First-principles data

HgTe5Zn4(20-1) surface in P2_1
functional: r2SCAN+rVV10
specific surface energy: 0.35 J/m²

AsRuSe(-111) surface in P-1
functional: r2SCAN+rVV10
remark: may be polar
specific surface energy: 1.57 J/m²

Pt2SSe3(01-14) surface in P-3m1
functional: r2SCAN+rVV10
specific surface energy: 0.97 J/m²

CaO6Ta2(11-22) surface in P-3
functional: r²SCAN
specific surface energy: 0.98 J/m²

AlSb in F-43m, (110) surface
functional: r²SCAN
specific surface energy: 0.65 J/m²

F4Na2Ni(110) surface in Pbam
functional: r²SCAN
specific surface energy: 0.67 J/m²

CRe2(10-10) surface in P6_3/mmc
functional: r²SCAN
specific surface energy: 3.84 J/m²

Cu9Au5 in R-3m, (01-12) surface
functional: r²SCAN
specific surface energy: 1.09 J/m²

CuS6Ti3(2-1-16) surface in R-3
functional: r²SCAN
specific surface energy: 0.37 J/m²

CaO2Zr(10-10) surface in P6_3/mmc
functional: r²SCAN
specific surface energy: 1.32 J/m²

CTi2(110) surface in P4_2/mnm
functional: r²SCAN
specific surface energy: 2.61 J/m²

Ba2CdNbO6 in Fm-3m, (100) surface
functional: r²SCAN
specific surface energy: 0.91 J/m²

LaDyTi2O5S2 in C2/m, (100) surface
functional: r²SCAN
specific surface energy: 0.29 J/m²

AsInSiSn(01-15) surface in R3m
functional: r2SCAN+rVV10
remark: may be polar
specific surface energy: 1.02 J/m²

N4TiZr3(100) surface in I4/mmm
functional: r²SCAN
specific surface energy: 1.50 J/m²

Bi2MgPdRh2(111) surface in Cmmm
functional: r²SCAN
specific surface energy: 0.59 J/m²